InAl4BAs6 [P3m1] | GGA-PBEsol | formation energy: -0.19 eV/atom